Calculated properties

crystal, system, theory, remark, result
amorphous SiO2 film surface with an areal OH density of 4.1/nm², "MoO2Cl2 adsorbed on a full inhibitor layer of (dimethylamino)dimethyl(3,3,3-trifluoropropyl)silane (bound by SiMe2(C2H4CF3)(NMe2) + H* → SiC5H10F3* + C2H7N; 2.1 per nm²), less one molecule per cell,, 1.45 nm² surface unit cell", transition-state theory on ωB97M-V//r²SCAN+rVV10, not checked against measurements; one patch of a glass that a learned potential made; the slab has a lower form; with estimated vibrations, Arrhenius E_a for molecular desorption at 400 °C 0.79 eV; log10 of the molecular desorption rate constant in s⁻¹ at 250 °C 11.2; log10 of the molecular desorption rate constant in s⁻¹ at 400 °C 13.0
amorphous HfO2 film surface with an areal OH density of 6.7/nm², "GaCl3 adsorbed on a full inhibitor layer of (dimethylamino)trimethylsilane (bound by SiMe3(NMe2) + H* → SiC3H9* + C2H7N; 2.5 per nm²), 1.19 nm² surface unit cell", transition-state theory on r²SCAN+rVV10, not checked against measurements; one patch of a glass that a learned potential made; with estimated vibrations, "Arrhenius E_a for molecular desorption at 250 °C 1.88 eV; log₁₀ of the Arrhenius prefactor for desorption of the intact molecule, in s⁻¹, at 250 °C 18.2; log10 of the molecular desorption rate constant in s⁻¹ at 150 °C -4.2; log10 of the molecular desorption rate constant in s⁻¹ at 250 °C 0.1; log10 of the molecular desorption rate constant in s⁻¹ at 350 °C 3.0"
bare TiN(100) surface, "MoO2Cl2 adsorbed on a full inhibitor layer of iodoethane (bound by EtI → C2H5* + I*; 1.7 per nm²), 1.78 nm² surface unit cell", transition-state theory on rev-vdW-DF2//r²SCAN+rVV10, not checked against measurements; with estimated vibrations, Arrhenius E_a for molecular desorption at 400 °C 3.06 eV; log10 of the molecular desorption rate constant in s⁻¹ at 250 °C -10.4; log10 of the molecular desorption rate constant in s⁻¹ at 400 °C -3.8; log10 of the molecular desorption rate constant in s⁻¹ at 550 °C 0.4
clean W(110) surface, "tetrakis(dimethylamido)zirconium adsorbed on a full inhibitor layer of aniline (bound by aniline → C6H6N* + ½ H2; 2.7 per nm²), 1.48 nm² surface unit cell", transition-state theory on optB88-vdW//r²SCAN+rVV10, not checked against measurements; with estimated vibrations, Arrhenius E_a for molecular desorption at 250 °C 1.05 eV; log10 of the molecular desorption rate constant in s⁻¹ at 150 °C 6.4; log10 of the molecular desorption rate constant in s⁻¹ at 250 °C 8.8; log10 of the molecular desorption rate constant in s⁻¹ at 350 °C 10.5
bare Ru(10-10), "MoCl5 adsorbed on a full inhibitor layer of (dimethylamino)trimethylsilane (bound by SiMe3(NMe2) → SiC5H14N* + ½ H2; 2.2 per nm²), less one molecule per cell,, 0.92 nm² cell", transition-state theory on rev-vdW-DF2//r²SCAN+rVV10, "not checked against measurements; its electronic state is in doubt; r2SCAN+rVV10's magnetism here may be an artefact; the inhibitors move aside, over an unknown barrier; with estimated vibrations", Arrhenius E_a for molecular desorption at 400 °C 5.92 eV; log10 of the molecular desorption rate constant in s⁻¹ at 250 °C -37.9; log10 of the molecular desorption rate constant in s⁻¹ at 400 °C -25.2; log10 of the molecular desorption rate constant in s⁻¹ at 550 °C -17.2